{"formula": "P2Zn", "sg": "Pna2_1", "xc": "HSE06", "remark": "without LO-TO splitting", "highest zone-center phonon frequency [cm⁻¹]": 488}
{"formula": "CrPt3", "sg": "Pm-3m", "case": "on the lattice of CrAu3", "xc": "PBEsol", "lowest optical phonon at the zone centre (negative if imaginary) [cm⁻¹]": 85.16}
{"formula": "Cs2Mg2S4Sr", "sg": "C2/m", "xc": "DD-RSH-CAM", "calculated smallest direct gap [eV]": 4.865}
{"formula": "IrLiTe2", "sg": "P-3m1", "xc": "PBEsol", "remark": "without LO-TO splitting", "highest zone-center phonon frequency [cm⁻¹]": 306}
{"formula": "Mo4W5", "sg": "P-3m1", "case": "at the lattice parameters of Ta4W5", "xc": "HSE06", "density of states within about 0.2 eV of the Fermi level [states/eV per atom]": 0.346}
{"formula": "N3Nb2Ta", "sg": "P6_3mc", "xc": "PBEsol", "volume [Å³ per atom]": 12.8}
{"formula": "MnIrPtAu", "sg": "Pmmm", "xc": "LDA", "remark": "not the ground state", "density of states within about 0.2 eV of the Fermi level [states/eV per atom]": 0.967, "mean Fermi velocity [10⁵ m/s]": 3.265, "spin polarisation near the Fermi level [%]": 40.46, "largest spin moment on one atom [μB]": 3.323}
{"formula": "BeBi2Cs2K2", "sg": "R-3m", "xc": "r2SCAN+D3(BJ)", "volume [Å³ per atom]": 46.9}
{"formula": "Ca2S3SeZn2", "sg": "Pm", "xc": "WC", "hole mass (harmonic mean over directions) [m_e]": 0.532}
{"formula": "Be2P2Sr", "sg": "I4/mmm", "xc": "HSE06", "formation energy [eV per atom]": -0.80}
{"formula": "GeO4Zr", "sg": "I-4m2", "xc": "AK13", "mean electronic relative permittivity": 3.983, "long-wavelength refractive index (mean over directions)": 1.996, "birefringence (extraordinary less ordinary index)": 0.024}
{"formula": "BaPRu", "sg": "P4/nmm", "case": "at the lattice parameters of SrRuP", "xc": "LDA", "calculated band gap [eV]": 0.00}
{"formula": "MgMnSe2", "sg": "Cm", "xc": "DD-r2SCANH", "remark": "not the ground state", "calculated band gap [eV]": 2.90}
{"formula": "VCoGe", "sg": "F-43m", "xc": "r2SCAN", "remark": "without LO-TO splitting", "highest zone-center phonon frequency [cm⁻¹]": 300}
{"formula": "Nb4ScTa3", "sg": "P4/mmm", "xc": "PBEsol", "lowest optical phonon at the zone centre (negative if imaginary) [cm⁻¹]": 83.79}
{"formula": "BaO3Pd", "sg": "P6_3/mmc", "xc": "TASK", "mean electron effective mass [electron masses]": 1.31}